B1 Ba1 S3 (space group P2_1/c, monoclinic) by G0W0 with spin-orbit coupling → calculated band gap 4.21 eV
Co1 Sc2 Zr1 (space group Pnma, orthorhombic) by r²SCAN → volume 20.2 Å³/atom